Within DFT-LDA, rhombohedral ordered Sb<sub>2</sub>Se<sub>0.5</sub>Te<sub>2.5</sub> (No. 160) (remark: doubtful: it includes the strain energy of another functional's geometry) is found to have an E<sub>form</sub> of -0.12 eV per atom.

Within DFT-LDA, monoclinic Sc<sub>3</sub>TeSe (No. 11) (remark: doubtful: it includes the strain energy of another functional's geometry) is found to have an E<sub>form</sub> of -1.16 eV per atom.

Within PET-OMAD-S (machine-learned potential), monoclinic Cs<sub>2</sub>SrZn<sub>2</sub>Se<sub>4</sub> (No. 12) is found to have an E<sub>form</sub> of -1.20 eV per atom.

Within rev-vdW-DF2, Bi2TeSeS (C2/m, monoclinic) is found to have an E<sub>form</sub> of -0.38 eV per atom.